First-principles data

Within RPBE on rescaled r2SCAN geometries, Cl trapped at a vacancy of Si in WSi2 in I4/mmm (Cl next to 5 W and 5 Si) (remark: not checked against measurements) is found to have a binding energy Eb between the vacancy and the Cl interstitial (zero-point vibrations omitted, positive if binding is favourable) of 6.17 eV and an energy released when the vacancy captures an interstitial Cl atom (positive if exothermic, with r²SCAN zero-point correction) of 6.19 eV.
An F atom (in F5W; bonded to W; accepting an H bond from N, accepting an H bond from O; one of 4 alike) of reacted WF6 (split into F5H2NW (with NH2 from the slab, on Hf and O) and F (on Hf)) on aminated m-HfO2(001) (3.8 μ-NH2 nm⁻², 3.8 μ-OH nm⁻²) (surface coverage 0.95 nm⁻²) was studied in r2SCAN on r2SCAN+rVV10 geometries (remark: the surface is metastable, as it has a lower form; other products may be lower), where its ground-state partial charge on F from Bader analysis equals -0.69 e, its Bader charge on core-ionised F, counting the hole's positive charge equals 0.00 e, its extra electrons in the adsorbate's Bader volumes with the core hole relative to the ground state (overestimate of charge transfer) equals 0.29 and its peak-to-peak variation of the initial-state fluorine 1s shift among like atoms equals 0.29 eV.
Within rev-vdW-DF2, O2 adsorbed on Ru(0001) precovered with 1.3 hfac per nm² (1.59 nm² cell, hfac: hexafluoroacetylacetonate) (remark: an adsorbed state may be short-lived; it may split as it lands) is found to have a d_min(O–Ru), adsorbate O to surface Ru of 1.94 Å and an intra-adsorbate O–O bond length of 1.49 Å.
interstitial hydrogen in amorphous indium tin zinc oxide (In:Sn:Zn = 1:1:1) (150-atom supercell, sample 4, EF at the CBM, referenced to ½H2) was studied in HISS (remark: a learned potential made the glass; not checked against measurements), where its formation energy of the most favorable site in the +1 charge state equals -1.16 eV, its defect formation energy at the lowest-energy site (q = -1, only the hydride counted for q = -1) equals 0.73 eV and its formation energy at the energetically preferred site for a hydroxyl beside a pair of trapped electrons, net charge -1 equals -0.31 eV.
Within ωB97M-V/SMD//B3LYP-D4, the third intermediate in the aqueous cleavage of the Si-N bond of SiF3-NHSiF3 (a cluster model of silicon nitride) by F⁻ (3 further explicit waters, etchant at 1 mol/L, associative path; at this point: adduct) is found to have a Si–N(leaving group) Wiberg bond index of 0.34, an intrinsic atomic orbital partial charge on the central silicon atom of 1.97 e, an IAO charge on the leaving N of -1.00 e and a Wiberg bond index (WBI) for the new Si-O bond of 0.59.
Within RPBE//r2SCAN+rVV10, the reaction Hf* + 4 F* + Hacac(g) → Hf vacancy + HfF3(acac)(g) + HF(g) at a top Hf atom (originally bonded to 6 F; already out on the surface, 6.3 Å from its lattice site) on fluorinated monoclinic HfO2(-111), with 18.3 F per nm² (in a rebuilt form of the surface, 1.31 nm² cell) (remark: r2SCAN+rVV10 missed its lab check on which materials etch; the surface has many rebuilt forms, and lower ones may exist; the surface is metastable, as it has a lower form) is found to have an overall reaction energy, normalized per atom removed of 0.95 eV.
solid Al(C13H25N2)(C4H9)2 (C13H25N2 has SMILES CC(=CC(C)=NC(C)(C)C)[N-]C(C)(C)C, C4H9 has SMILES [CH2-]C(C)C) (molecular crystal, space group P21/c, 4 formula units per primitive cell) was studied in rev-vdW-DF2, where its density equals 1.077 g/cm³ and its lattice repeat distance along the unique axis equals 25.072 Å.
Within r2SCAN on HSE06 geometries, Si on Al's site next to Ti on Al's site in wurtzite AlN in P63mc (charge +1, spin 1/2, about C1 symmetry, nucleus: Al with 4 N at 1.87 to 1.95 Å, 3.17 Å from the atom with the most spin) is found to have a net spin within the atom's Voronoi cell of 0.008 electrons.
O3/fluorinated rutile-GeO2(110) (F_t 5.6 nm⁻², F_br 5.6 nm⁻²) (undissociated, 0.93 molecules/nm²) was studied in RPBE-D3//r2SCAN+rVV10 (remark: not checked against measurements; depends on the slab's thickness), where its energy of adsorption, negative when adsorption is favorable equals -0.15 eV.
gaseous Au(PH3) (name: (phosphine)gold) was studied in binary-encounter-Bethe (BEB) theory on G0W0 levels//ωB97X-D3(BJ) (remark: not checked against measurements), where its ionization rate constant Kiz for Maxwellian electrons at Te = 2 eV equals 1.3e-15 m³/s, its ionization rate constant Kiz for Maxwellian electrons at Te = 3 eV equals 6.2e-15 m³/s, its ionization rate constant Kiz for Maxwellian electrons at Te = 5 eV equals 2.8e-14 m³/s and its ionization rate constant Kiz for Maxwellian electrons at Te = 10 eV equals 1.1e-13 m³/s.
Within DFT (LDA), perovskite CaTiO3 with 2 Bi for Ca and 2 Sc for Ti in 8 formula units (one quasi-random cell, stress-free) (remark: not checked against measurements; the perovskite cell's tilts and polarity may come from its cation order) is found to have a formation energy relative to 0.75 perovskite CaTiO3 + 0.25 perovskite BiScO3 of 94.8 meV per formula unit.
Within r2SCAN+rVV10, the reaction GeCl4(g) + H* → GeCl3* + HCl(g) (exchange with a surface group; the two bonds swap partners) at a surface Ge atom on (111) face of germanium capped with hydrogen atoms (A = 1.25 nm² per surface cell) is found to have a d(Ge-Ge) of the new bond, product of 2.44 Å.